{"compound": "Ru(0001)-(2×2) with 0.25 ML of O in hcp sites", "system": "surface Ru atom (bonded to 9 Ru, and to N of the adsorbate; 1.2 Å below the adsorbate-free surface's top heavy atom) beside intact adsorbed N2O, coverage = 0.99/nm2", "method": "r2SCAN on r2SCAN+rVV10 geometries", "remark": "at best metastable, as a reacted form is lower", "ground-state Bader charge of Ru [e]": 0.14, "net Bader charge of the core-ionized ruthenium atom, core-hole charge included [e]": -0.15}